DFT results

B19 VPt [Pmma] by TM => density of states within about 0.2 eV of the Fermi energy 0.998 states/eV per atom, average band velocity magnitude at EF 3.144 10⁵ m/s
(11-20) CoPtNiAl surface [R3m], 8.1 Å film by v2-sregTM => density of states within about 0.2 eV of the Fermi energy 0.836 states/eV per atom, degree of spin polarisation around EF -57.24 %, maximum spin magnetic moment on a single atom 1.682 Bohr magnetons